DFT results

gallium nitride (GaN), pair made of a P dopant on a N site and a native Ga interstitial, q = +1 by r²SCAN (remark: such values missed their lab check) → initial-state chemical shift of the nitrogen 1s binding energy for one atom 4.1 Å from the centre of the defect, referenced to the perfect lattice 0.39 eV
bare NiAl(110), surface Ni atom (bonded to 6 Al and 4 Ni, and to Ge of the adsorbate; 0.1 Å below the adsorbate-free surface's top heavy atom) beside reacted GeCl4 (split into Cl3Ge (on Al and Ni) and Cl (on Al and Ni)), coverage 1.08 per nm² by PBEsol ΔSCF on r2SCAN+rVV10 geometries (remark: its lab check passed, but had no case like this; other products may be lower) → Ni 2p3/2 BE (vs. E_F, one-point calibration to experiment) 853.27 eV, nickel 2p3/2 core-electron binding energy shift (ΔCEBE) from the same level in the substrate 0.40 eV
an isolated pair of neutral Mn and Ru atoms, lowest electronic state found, classical scattering by the repulsive part of the potential, by centre-of-mass energy by scalar-relativistic CCSD(T) (remark: not checked against measurements; less sure, as one determinant describes the pair poorly) → momentum-transport cross section for collisions at 100 eV 3.59 Å², momentum-transport cross section for collisions at 300 eV 2.35 Å², momentum-transport cross section for collisions at 1000 eV 1.36 Å², momentum-transport cross section for collisions at 3000 eV 0.720 Å²
SiOCN glass (H atomic fraction 11%, model stoichiometry Si40O40N18C10H14), one H2O molecule, at one cell's bottleneck, in a ring of 9 Si, 2 C, 2 N and 5 O atoms, centred 2.24 Å from the nearest atom of the undisturbed glass, closest contact O to H 2.26 Å by r2SCAN+rVV10 (remark: not checked against measurements; the glass is a bond-switching model; for the intact gas, which may also react with the glass) → permeation activation energy E_P (maximum along the most favorable pathway through the glass, measured from the free gas) 0.03 eV, energy barrier for diffusion along the easiest path through the glass (highest point minus lowest-energy site) 0.83 eV, ZPVE contribution to the permeation energy barrier 0.08 eV
4H-silicon carbide, Ag interstitial, spin magnetic moments of 1 and 0 μB in charge states 0 and -1, respectively, metastable in charge state 0 by HSE (remark: one charge is never the lowest (negative U); such values missed their lab check) → spectral width of the emission at T = 0 K (e⁻ capture, initial q = 0) 0.37 eV, photoluminescence linewidth at 0 K for recombination of a valence-band hole with the defect in charge state -1 0.41 eV
tetragonal (P42/nmc) ZrO2 with Si on 12.5% of the cation sites, the dopants occupying adjacent cation planes in turn, normal to the c axis of the polar phase, fully relaxed Zr28Si4O64 supercell by DFT-LDA (remark: the same calculation in r2SCAN+rVV10 missed its lab check; the monoclinic phase is strongly distorted) → energy relative to the monoclinic phase -87.3 meV per formula unit
SiCl3CH3* dissociation to SiCl2CH3* + Cl* over Si-terminated HfSi(210) (lattice constants b < c < a) by RPBE//rev-vdW-DF2 (remark: the reactant is unbound in this method, so this means little) → barrier height from the adsorbed reactant to the transition state 0.45 eV
tantalum nitride (TaN) in P-6m2, No. 187, boron trapped by the tantalum vacancy by r²SCAN (remark: not checked against measurements) → log₁₀(N_vac/N_host) for a trapped B fraction of 0.5 at T = 100 °C -55.6, log₁₀(N_vac/N_host) for a trapped B fraction of 0.5 at T = 400 °C -31.0, log₁₀(N_vac/N_host) for a trapped B fraction of 0.5 at T = 800 °C -19.6
SiHI_ads on molybdenum (321) by rev-vdW-DF2 (remark: some starts fell apart, so it may be short-lived) → sum of net atomic Bader charges over the adsorbate -0.53 e, work-function difference between the surface with and without the adsorbate, one adsorbate per 1.11 nm² 0.33 eV, wavenumber of the stiffest harmonic adsorbate mode 1430 cm^-1
(110)-stacked superlattice of perovskite-structured SrTiO3 and LaAlO3, 1 and 1 cation planes in turn, stress-free, space group Pmma, pseudocubic axes a ≤ b by r2SCAN+rVV10 (remark: this method missed its lab check; omits the quantum motion that keeps real SrTiO3 non-polar) → frequency of the soft mode polarized along a 108 cm^-1, soft-mode frequency along the b axis 108 cm^-1, soft-mode wavenumber along c 157 cm^-1, fraction of the a-axis ionic permittivity due to the soft mode 0.27, ratio of the soft-mode dielectric strength to the ionic permittivity along b 0.27, relative contribution of the soft mode to the lattice dielectric constant along c 0.58
tBuOH adsorbed on bare Ru(0001), undissociated, 0.99 molecules/nm² by r2SCAN+rVV10 → E_def(surface) 0.04 eV, deformation energy of the adsorbate 0.05 eV, interaction energy between the deformed adsorbate and the deformed surface -1.19 eV, change in nonlocal dispersion energy on adsorption -0.47 eV
P21/c Hf0.5Zr0.5O2 with 6.25% of the cations replaced by Ce, polar-phase (001) in-plane lattice, ε_∥ = +3%, this phase in its lowest-energy epitaxial orientation, single quasirandom Hf15Zr15Ce2O64 supercell by DFT-LDA (remark: not checked against measurements) → computed band-gap energy (counting any defect levels) 2.23 eV